First-principles data

BaSbO3 [Fm-3m] / r2SCANh / total magnetic moment per atom: 0.00 μB/atom
ZnGa2SiN4 [Pna21] / r²SCAN / total magnetic moment per atom: 0.00 μB/atom
magnesium cadmium oxide MgCdO2 [I41/amd] / r²SCAN / total magnetic moment per atom: 0.00 μB/atom
Al3OF7 [C2] / r²SCAN / total magnetic moment per atom: 0.00 μB/atom
BiS2 [C2/m] / r2SCAN+rVV10 / total magnetic moment per atom: 0.00 μB/atom
Cu9Mg8Fe3Sb4O27 [Cm] / r2SCAN+U (remark: the magnetic order is undecided) / total magnetic moment per atom: 0.10 μB/atom
zirconium niobium iron antimonide ZrNb3Fe4Sb4 [P-43m] / r²SCAN / total magnetic moment per atom: 0.00 μB/atom
MnAu6Zn intermetallic [Cmce] / r²SCAN (remark: the magnetic order is undecided) / total magnetic moment per atom: 0.55 μB/atom
TaNb2O8 [P-1] / r²SCAN / total magnetic moment per atom: 0.00 μB/atom
lanthanum tungsten oxide La2WO5 [P-1] / r²SCAN / total magnetic moment per atom: 0.00 μB/atom
CrSnSeO4 [P1] / r2SCAN+U+rVV10 / total magnetic moment per atom: 0.00 μB/atom
Co3Rh intermetallic [Fm-3m] / r²SCAN / total magnetic moment per atom: 1.74 μB/atom
Ni3SiO5 [R-3m] / r2SCAN+U (remark: the magnetic order is undecided) / total magnetic moment per atom: 0.06 μB/atom
nickel ditelluride (NiTe2) [Pnnm] / r2SCAN+rVV10 / total magnetic moment per atom: 0.00 μB/atom
WB6 [C2/m] / r²SCAN / total magnetic moment per atom: 0.00 μB/atom
KSbTeSe [Pbcm] / vdW-DF-cx / total magnetic moment per atom: 0.00 μB/atom
NbRuIn2Sn3 intermetallic [Cm] / r²SCAN / total magnetic moment per atom: 0.00 μB/atom
cesium strontium tin iodide Cs2SrSnI6 [P63/mmc] / r²SCAN / total magnetic moment per atom: 0.00 μB/atom
indium aluminum tin oxide InAlSnO4 [Pc] / r2SCAN+rVV10 / total magnetic moment per atom: 0.00 μB/atom
Ba3MoOSe4 [Cm] / r²SCAN / total magnetic moment per atom: 0.00 μB/atom
Ta4B3 [Pmmn] / r²SCAN / total magnetic moment per atom: 0.00 μB/atom
Mn3RuSi [P4/nmm] / r²SCAN (remark: the magnetic order is undecided) / total magnetic moment per atom: 0.05 μB/atom
barium tin molybdenum nitride Ba2SnMo2N4 [P-1] / r²SCAN (remark: the magnetic order is undecided) / total magnetic moment per atom: 0.01 μB/atom
LiGaSiSe4 [I222] / HSEsol / total magnetic moment per atom: 0.00 μB/atom